Simulation summary

Within HSE, a neutral vacant Ag site (Va_Ag) (site 2 of 6) in orthorhombic Ag11CuSn3Sb [Pmm2, orthorhombic] (32 atoms per supercell, pure elements as reference) (remark: doubtful: it includes the strain energy of another functional's geometry) is found to have a formation energy E_f of 0.29 eV.
Within GGA-PBEsol, tetragonal La2ZnIn(110) surface [P4/mmm, tetragonal] (thickness t = 10.6 Å) (remark: doubtful: the cells may differ in a second way, such as a distortion that only some of them made, so their differences needn't come from the stated change) is found to have a density of states within about 0.2 eV of the Fermi energy of 0.886 states/eV per atom.